First-principles data

Crystal  Symmetry  Functional  Mean separation ⟨d⟩ between aluminum and its 4 closest neighbors [Å]  Mean separation ⟨d⟩ between indium and its 4 closest neighbors [Å]
monoclinic Hg2Al3InTe8  C2, no. 5  DFT (PBEsol)  2.642  2.787